Crystal & Space group & Case & Theory & Result \\
\hline
LaCoSb2 & P4/nmm & (100) surface, 10.9 Å film & PBEsol & electronic density of states near the Fermi level (within about 0.2 eV) 0.560 states/eV per atom; degree of spin polarisation around E_F 6.12 %; largest local magnetic moment (spin contribution) 0.803 μ_B \\
Zr5Ag & P4/mmm & (101) surface, 12.2 Å film & PBEsol & electronic density of states near the Fermi level (within about 0.2 eV) 1.156 states/eV per atom \\